Computed values

PbCdSn$_{2}$S$_{4}$ (C2/m) / MACE-MPA-0 (machine-learned potential) / incompressibility: 28 GPa